Calculated properties

With DFT-HSE06, we obtain for the neutral point defect Vac_{Zn} in Pd9VZn2 (No. 123) (pure-element reservoirs, 48-atom supercell) (remark: doubtful: it includes the strain energy of another functional's geometry) a formation energy E_f of 2.97 eV.